First-principles data

At the ωB97M-V/SMD//B3LYP-D4 level, the aqueous cleavage of the Si-Si bond of Si(SiH3)(OH)2-SiH3 (a cluster model of silicon) by water (6 further explicit waters, in pure water, associative path) (remark: this method missed its lab check) shows a gas-phase electronic part of the Gibbs energy barrier at 25 °C of 38.6 kJ/mol, a continuum solvation part of the Gibbs energy barrier at 25 °C of -11.9 kJ/mol, a zero-point part of the Gibbs energy barrier at 25 °C of 5.0 kJ/mol, a thermal enthalpy part of the Gibbs energy barrier at 25 °C of -3.9 kJ/mol and an entropic (-TΔS) part of the Gibbs energy barrier at 25 °C of 55.1 kJ/mol. According to ωB97M-V/SMD//B3LYP-D4, Sc–N bond breaking in Sc(OH)₂(H₂O)-NHSc(OH)₂(H₂O) (ScN model cluster) by H₂O₂(aq) with its O–O bond retained (3 further explicit waters, etchant at 1 mol/L, a path on which the metal first binds the new group) (remark: this method missed its lab check; the metal has fewer neighbors than in many solids, so may react far more easily than its film; the metal may hold too few waters; ωB97M-V's barriers on metals are below measured ones; forms with a further bridge, which can be much lower, were left out) has a gas-phase electronic part of the Gibbs energy barrier at 25 °C of 25.4 kJ/mol, a continuum solvation part of the Gibbs energy barrier at 25 °C of 27.3 kJ/mol, a zero-point part of the Gibbs energy barrier at 25 °C of -0.7 kJ/mol and an entropic (-TΔS) part of the Gibbs energy barrier at 25 °C of 8.9 kJ/mol. According to ωB97M-V/SMD//B3LYP-D4, the aqueous cleavage of the Si-N bond of SiF3-NHSi(OH)3 (a cluster model of silicon nitride) by F⁻ (3 further explicit waters, etchant at 1 mol/L, associative path) (remark: this method missed its lab check; ωB97M-V's Si-N barriers are far below those from measured etch rates) has a gas-phase electronic part of the Gibbs energy barrier at 25 °C of 24.2 kJ/mol, a continuum solvation part of the Gibbs energy barrier at 25 °C of 23.9 kJ/mol, a zero-point part of the Gibbs energy barrier at 25 °C of -5.4 kJ/mol, a thermal enthalpy part of the Gibbs energy barrier at 25 °C of -7.5 kJ/mol and an entropic (-TΔS) part of the Gibbs energy barrier at 25 °C of 16.2 kJ/mol. At the ωB97M-V/SMD//B3LYP-D4 level, Si–Ge bond cleavage in Si(GeH₃)(OH)₂-GeH₃ (a cluster model of SiGe) by OH⁻ in aqueous solution (2 further explicit waters, etchant at 1 mol/L, associative path) (remark: this method missed its lab check; ωB97M-V's barriers for Ge and SiGe are far above those from measured etch rates) shows a gas-phase electronic part of the Gibbs energy barrier at 25 °C of 45.3 kJ/mol, a continuum solvation part of the Gibbs energy barrier at 25 °C of 4.2 kJ/mol, a zero-point part of the Gibbs energy barrier at 25 °C of -3.5 kJ/mol, a thermal enthalpy part of the Gibbs energy barrier at 25 °C of -3.5 kJ/mol and an entropic (-TΔS) part of the Gibbs energy barrier at 25 °C of 9.4 kJ/mol. At the ωB97M-V/SMD//B3LYP-D4 level, the aqueous cleavage of the Ge-Ge bond of GeH2(GeH3)-GeH3 (a cluster model of germanium) by water (2 further explicit waters, in pure water, direct path with no adduct) (remark: this method missed its lab check; ωB97M-V's barriers for Ge and SiGe are far above those from measured etch rates) shows a gas-phase electronic part of the Gibbs energy barrier at 25 °C of 233.2 kJ/mol, a continuum solvation part of the Gibbs energy barrier at 25 °C of -92.4 kJ/mol, a zero-point part of the Gibbs energy barrier at 25 °C of -6.8 kJ/mol, a thermal enthalpy part of the Gibbs energy barrier at 25 °C of -1.5 kJ/mol and an entropic (-TΔS) part of the Gibbs energy barrier at 25 °C of 43.0 kJ/mol. According to ωB97M-V/SMD//B3LYP-D4, aqueous-phase Hf–O bond breaking by HCl in the Hf(OH)₃-OZr(OH)₃ cluster modelling doped or mixed-composition HfO₂ (3 further explicit waters, etchant at 1 mol/L, its parts already together, a path on which the metal first binds the new group) (remark: this method missed its lab check; the metal has fewer neighbors than in many solids, so may react far more easily than its film; the metal may hold too few waters; ωB97M-V's barriers on metals are below measured ones; forms with a further bridge, which can be much lower, were left out) has a gas-phase electronic part of the Gibbs energy barrier at 25 °C of 56.8 kJ/mol, a continuum solvation part of the Gibbs energy barrier at 25 °C of -0.4 kJ/mol, a zero-point part of the Gibbs energy barrier at 25 °C of -0.3 kJ/mol, a thermal enthalpy part of the Gibbs energy barrier at 25 °C of -2.8 kJ/mol and an entropic (-TΔS) part of the Gibbs energy barrier at 25 °C of 4.7 kJ/mol. According to ωB97M-V/SMD//B3LYP-D4, acid hydrolysis of the Ge–O bond in Ge(OH)₃-OSiH₃ (a cluster model of SiGe oxide) with aqueous H₃O⁺ (4 further explicit waters, etchant at 1 mol/L, associative path) (remark: this method missed its lab check; probably too high, as the hydronium must stay beside the bond) has a gas-phase electronic part of the Gibbs energy barrier at 25 °C of -67.7 kJ/mol, a continuum solvation part of the Gibbs energy barrier at 25 °C of 42.5 kJ/mol, a zero-point part of the Gibbs energy barrier at 25 °C of 15.1 kJ/mol, a thermal enthalpy part of the Gibbs energy barrier at 25 °C of -5.5 kJ/mol and an entropic (-TΔS) part of the Gibbs energy barrier at 25 °C of 68.5 kJ/mol. According to ωB97M-V/SMD//B3LYP-D4, the aqueous-phase hydrolysis of the Si-O linkage by water in the SiF₃-OSiH₃ cluster representing SiO₂ (2 further explicit waters, in pure water, associative path) (remark: this method missed its lab check) has a gas-phase electronic part of the Gibbs energy barrier at 25 °C of -4.4 kJ/mol, a continuum solvation part of the Gibbs energy barrier at 25 °C of -22.0 kJ/mol, a zero-point part of the Gibbs energy barrier at 25 °C of 10.0 kJ/mol, a thermal enthalpy part of the Gibbs energy barrier at 25 °C of -4.5 kJ/mol and an entropic (-TΔS) part of the Gibbs energy barrier at 25 °C of 52.9 kJ/mol. According to ωB97M-V/SMD//B3LYP-D4, the aqueous cleavage of the Si-Si bond of SiH3-SiH3 (a cluster model of silicon) by HF2⁻ (no further explicit waters, etchant at 1 mol/L, associative path) (remark: this method missed its lab check; B3LYP-D4 and ωB97M-V disagree, so the saddle may be misplaced; with so few waters the barrier may be far off) has a gas-phase electronic part of the Gibbs energy barrier at 25 °C of -64.3 kJ/mol, a continuum solvation part of the Gibbs energy barrier at 25 °C of 100.2 kJ/mol, a zero-point part of the Gibbs energy barrier at 25 °C of 4.0 kJ/mol, a thermal enthalpy part of the Gibbs energy barrier at 25 °C of 3.2 kJ/mol and an entropic (-TΔS) part of the Gibbs energy barrier at 25 °C of 27.8 kJ/mol. According to ωB97M-V/SMD//B3LYP-D4, Si–Si bond cleavage by aqueous OH⁻ at the (111)-like Si(OH)-Si corner site of the H-terminated Si10 cage cluster (3 further explicit waters, etchant at 1 mol/L, associative path) (remark: this method missed its lab check) has a gas-phase electronic part of the Gibbs energy barrier at 25 °C of 30.1 kJ/mol, a continuum solvation part of the Gibbs energy barrier at 25 °C of 19.5 kJ/mol, a zero-point part of the Gibbs energy barrier at 25 °C of -0.2 kJ/mol, a thermal enthalpy part of the Gibbs energy barrier at 25 °C of -5.0 kJ/mol and an entropic (-TΔS) part of the Gibbs energy barrier at 25 °C of 13.3 kJ/mol. According to ωB97M-V/SMD//B3LYP-D4, the aqueous cleavage of the Si-N bond of Si(OH)2F-NHSiH3 (a cluster model of silicon nitride) by H3PO4 with H3O⁺ (3 further explicit waters, etchant at 1 mol/L, its parts already together, associative path) (remark: this method missed its lab check; ωB97M-V's Si-N barriers are far below those from measured etch rates) has a gas-phase electronic part of the Gibbs energy barrier at 25 °C of -77.9 kJ/mol, a continuum solvation part of the Gibbs energy barrier at 25 °C of 28.5 kJ/mol, a zero-point part of the Gibbs energy barrier at 25 °C of 19.0 kJ/mol, a thermal enthalpy part of the Gibbs energy barrier at 25 °C of -2.7 kJ/mol and an entropic (-TΔS) part of the Gibbs energy barrier at 25 °C of 61.3 kJ/mol. According to ωB97M-V/SMD//B3LYP-D4, the aqueous-phase hydrolysis of the Sc-O linkage by water in the ScCl₂(H₂O)-OSc(OH)₂(H₂O) cluster representing Sc₂O₃ (3 further explicit waters, in pure water, hydrolysis) (remark: this method missed its lab check; the metal has fewer neighbors than in many solids, so may react far more easily than its film; the metal may hold too few waters; ωB97M-V's barriers on metals are below measured ones; forms with a further bridge, which can be much lower, were left out) has a gas-phase electronic part of the Gibbs energy barrier at 25 °C of 95.1 kJ/mol, a continuum solvation part of the Gibbs energy barrier at 25 °C of -41.4 kJ/mol, a zero-point part of the Gibbs energy barrier at 25 °C of 1.0 kJ/mol, a thermal enthalpy part of the Gibbs energy barrier at 25 °C of -5.3 kJ/mol and an entropic (-TΔS) part of the Gibbs energy barrier at 25 °C of 11.0 kJ/mol. According to ωB97M-V/SMD//B3LYP-D4, the aqueous cleavage of the Zn-O bond of Zn(OH)(H2O)2-OGa(OH)2(H2O) (a cluster model of an oxide of In, Ga, Zn or Sn, such as IGZO or ITO) by HF with H3O⁺ (3 further explicit waters, etchant at 1 mol/L, its parts already together, a path on which the metal first binds the new group) (remark: this method missed its lab check; the metal has fewer neighbors than in many solids, so may react far more easily than its film; the metal may hold too few waters; ωB97M-V's barriers on metals are below measured ones; forms with a further bridge, which can be much lower, were left out) has a gas-phase electronic part of the Gibbs energy barrier at 25 °C of -0.2 kJ/mol, a continuum solvation part of the Gibbs energy barrier at 25 °C of 22.6 kJ/mol and a zero-point part of the Gibbs energy barrier at 25 °C of 3.8 kJ/mol. At the ωB97M-V/SMD//B3LYP-D4 level, the aqueous oxidation of the Ga-N bond of GaCl2(H2O)-NH2 (a cluster model of GaN) by Br2 (3 further explicit waters, etchant at 1 mol/L, multistep oxidation) (remark: this method missed its lab check; a lower path may exist; rough, as its top isn't a saddle; the metal has fewer neighbors than in many solids, so may react far more easily than its film; the metal may hold too few waters; ωB97M-V's barriers on metals are below measured ones) shows a gas-phase electronic part of the Gibbs energy barrier at 25 °C of -42.1 kJ/mol, a continuum solvation part of the Gibbs energy barrier at 25 °C of 83.0 kJ/mol, a zero-point part of the Gibbs energy barrier at 25 °C of -4.0 kJ/mol, a thermal enthalpy part of the Gibbs energy barrier at 25 °C of 2.8 kJ/mol and an entropic (-TΔS) part of the Gibbs energy barrier at 25 °C of 47.6 kJ/mol. According to ωB97M-V/SMD//B3LYP-D4, Si-Sn bond oxidation in SiGeSn (modeled as a SiH₃-SnH₃ cluster) by peracetic acid (PAA) in aqueous solution (3 further explicit waters, etchant at 1 mol/L, multistep oxidation) (remark: this method missed its lab check) has a gas-phase electronic part of the Gibbs energy barrier at 25 °C of 107.7 kJ/mol, a continuum solvation part of the Gibbs energy barrier at 25 °C of -53.4 kJ/mol, a zero-point part of the Gibbs energy barrier at 25 °C of 0.0 kJ/mol, a thermal enthalpy part of the Gibbs energy barrier at 25 °C of 1.2 kJ/mol and an entropic (-TΔS) part of the Gibbs energy barrier at 25 °C of 46.3 kJ/mol. At the ωB97M-V/SMD//B3LYP-D4 level, the Si(OH)₃-SiH₂SiH₃ + CH3CO3H reaction (aqueous Si-Si oxidation, cluster model of Si) (3 further explicit waters, etchant at 1 mol/L, multistep oxidation) (remark: this method missed its lab check) shows a gas-phase electronic part of the Gibbs energy barrier at 25 °C of -7.7 kJ/mol, a continuum solvation part of the Gibbs energy barrier at 25 °C of 12.5 kJ/mol, a zero-point part of the Gibbs energy barrier at 25 °C of 10.1 kJ/mol, a thermal enthalpy part of the Gibbs energy barrier at 25 °C of -5.1 kJ/mol and an entropic (-TΔS) part of the Gibbs energy barrier at 25 °C of 64.6 kJ/mol. According to ωB97M-V/SMD//B3LYP-D4, the aqueous cleavage of the Si-Si bond of SiHF2-SiH3 (a cluster model of silicon) by F⁻ with NH4⁺ (3 further explicit waters, etchant at 1 mol/L, its parts already together, associative path) (remark: this method missed its lab check) has a gas-phase electronic part of the Gibbs energy barrier at 25 °C of 168.9 kJ/mol, a continuum solvation part of the Gibbs energy barrier at 25 °C of -100.0 kJ/mol, a zero-point part of the Gibbs energy barrier at 25 °C of -1.4 kJ/mol, a thermal enthalpy part of the Gibbs energy barrier at 25 °C of -3.8 kJ/mol and an entropic (-TΔS) part of the Gibbs energy barrier at 25 °C of 7.8 kJ/mol. At the ωB97M-V/SMD//B3LYP-D4 level, Si-H bond breaking of Si(CH₃)₃-H, modeling H-rich SiC or SiCO, by HF₂⁻ in aqueous medium (3 further explicit waters, etchant at 1 mol/L, direct path with no adduct) (remark: this method missed its lab check) shows a gas-phase electronic part of the Gibbs energy barrier at 25 °C of 24.3 kJ/mol, a continuum solvation part of the Gibbs energy barrier at 25 °C of 29.5 kJ/mol, a zero-point part of the Gibbs energy barrier at 25 °C of -1.2 kJ/mol, a thermal enthalpy part of the Gibbs energy barrier at 25 °C of 4.6 kJ/mol and an entropic (-TΔS) part of the Gibbs energy barrier at 25 °C of 39.0 kJ/mol. According to ωB97M-V/SMD//B3LYP-D4, Zr silicate Zr-O scission by HF with H₃O⁺ (aqueous, cluster model ZrF₃-OSi(OH)₃) (3 further explicit waters, etchant at 1 mol/L, its parts already together, a path on which the metal first binds the new group) (remark: this method missed its lab check; the metal has fewer neighbors than in many solids, so may react far more easily than its film; the metal may hold too few waters; ωB97M-V's barriers on metals are below measured ones; forms with a further bridge, which can be much lower, were left out) has a gas-phase electronic part of the Gibbs energy barrier at 25 °C of 30.9 kJ/mol, a continuum solvation part of the Gibbs energy barrier at 25 °C of -7.7 kJ/mol, a zero-point part of the Gibbs energy barrier at 25 °C of 1.3 kJ/mol, a thermal enthalpy part of the Gibbs energy barrier at 25 °C of -0.8 kJ/mol and an entropic (-TΔS) part of the Gibbs energy barrier at 25 °C of 3.1 kJ/mol. According to ωB97M-V/SMD//B3LYP-D4, the reaction of H₃PO₄ with Ge(OH)₃–OGe(OH)₃ (model compound for GeO₂) that cleaves the Ge–O linkage in aqueous solution (4 further explicit waters, etchant at 1 mol/L, associative path) (remark: this method missed its lab check) has a gas-phase electronic part of the Gibbs energy barrier at 25 °C of -111.1 kJ/mol, a continuum solvation part of the Gibbs energy barrier at 25 °C of 60.9 kJ/mol, a zero-point part of the Gibbs energy barrier at 25 °C of 14.9 kJ/mol, a thermal enthalpy part of the Gibbs energy barrier at 25 °C of -8.4 kJ/mol and an entropic (-TΔS) part of the Gibbs energy barrier at 25 °C of 77.9 kJ/mol. According to ωB97M-V/SMD//B3LYP-D4, hydrolytic cleavage of the indium–phosphorus bond of the InP model compound In(OH)₂(H₂O)-PH₂ by H₃O⁺ in aqueous acid (no further explicit waters, etchant at 1 mol/L, hydrolysis) (remark: this method missed its lab check; the metal has fewer neighbors than in many solids, so may react far more easily than its film; the metal may hold too few waters; with so few waters the barrier may be far off; ωB97M-V's barriers on metals are below measured ones) has a gas-phase electronic part of the Gibbs energy barrier at 25 °C of 122.1 kJ/mol, a continuum solvation part of the Gibbs energy barrier at 25 °C of 0.3 kJ/mol, a zero-point part of the Gibbs energy barrier at 25 °C of -10.8 kJ/mol, a thermal enthalpy part of the Gibbs energy barrier at 25 °C of -6.2 kJ/mol and an entropic (-TΔS) part of the Gibbs energy barrier at 25 °C of 11.6 kJ/mol. According to ωB97M-V/SMD//B3LYP-D4, the aqueous cleavage of the Mo-O bond of MoO2(OH)-OMoO2OH (a cluster model of MoO3) by HF2⁻ (2 further explicit waters, etchant at 1 mol/L, a path on which the metal first binds the new group) (remark: this method missed its lab check; the metal has fewer neighbors than in many solids, so may react far more easily than its film; the metal may hold too few waters; ωB97M-V's barriers on metals are below measured ones; forms with a further bridge, which can be much lower, were left out) has a gas-phase electronic part of the Gibbs energy barrier at 25 °C of 32.8 kJ/mol, a continuum solvation part of the Gibbs energy barrier at 25 °C of 3.0 kJ/mol, a zero-point part of the Gibbs energy barrier at 25 °C of -5.2 kJ/mol, a thermal enthalpy part of the Gibbs energy barrier at 25 °C of -0.2 kJ/mol and an entropic (-TΔS) part of the Gibbs energy barrier at 25 °C of -2.3 kJ/mol. At the ωB97M-V/SMD//B3LYP-D4 level, Ga–N bond breaking in GaCl₂(H₂O)-NHGa(OH)₂(H₂O) (GaN model cluster) by H₂O₂(aq) with its O–O bond retained (3 further explicit waters, etchant at 1 mol/L, a path on which the metal first binds the new group) (remark: this method missed its lab check; the metal has fewer neighbors than in many solids, so may react far more easily than its film; the metal may hold too few waters; ωB97M-V's barriers on metals are below measured ones; forms with a further bridge, which can be much lower, were left out) shows a gas-phase electronic part of the Gibbs energy barrier at 25 °C of -48.6 kJ/mol, a continuum solvation part of the Gibbs energy barrier at 25 °C of 43.9 kJ/mol, a zero-point part of the Gibbs energy barrier at 25 °C of 11.8 kJ/mol, a thermal enthalpy part of the Gibbs energy barrier at 25 °C of -4.7 kJ/mol and an entropic (-TΔS) part of the Gibbs energy barrier at 25 °C of 67.5 kJ/mol. According to ωB97M-V/SMD//B3LYP-D4, the aqueous reaction Si(OH)₃-NH₂ + HF₂⁻ (Si–N scission, SiN_x cluster model) (2 further explicit waters, etchant at 1 mol/L, associative path) (remark: this method missed its lab check; ωB97M-V's Si-N barriers are far below those from measured etch rates) has a gas-phase electronic part of the Gibbs energy barrier at 25 °C of 40.1 kJ/mol, a continuum solvation part of the Gibbs energy barrier at 25 °C of -71.7 kJ/mol, a zero-point part of the Gibbs energy barrier at 25 °C of 20.3 kJ/mol, a thermal enthalpy part of the Gibbs energy barrier at 25 °C of -2.9 kJ/mol and an entropic (-TΔS) part of the Gibbs energy barrier at 25 °C of 53.5 kJ/mol.